| crystal | symmetry | case | method | remark | [E(slab + n Cl) − E(slab) − (n/2) E(Cl2)]/n without ZPE [eV] |
|---|---|---|---|---|---|
| CuAl2 | I4/mcm | free-standing 0.8 nm thick (100) film, 8 atomic layers, both faces Al-terminated and cut 1.09 Å above the next Al layer, with 3.5 Cl atoms/nm² adsorbed in an ordered layer on the top face | RPBE on rescaled r²SCAN geometries | not checked against measurements | -2.15 |